1. zincite (ZnO), substitutional K impurity at the Zn site, charge 0, spin 1/2, about Cs symmetry, nucleus: K with 5 O at 2.39 to 3.16 Å, part of the defect, 2.39 Å from the atom with the most spin: DD-PBE0 on HSE06 geometries quadrupole coupling constant CQ of ³⁹K 4.47 MHz, Voronoi spin population of the atom 0.023 electrons
2. hafnon (HfSiO4), Ti-P pair (Ti_Hf–P_Si), defect charge 0, point group C2v: r2SCAN meta-GGA average distance between the defect P atom and 4 neighboring O atoms 1.537 angstrom, net μ_spin 1 Bohr magnetons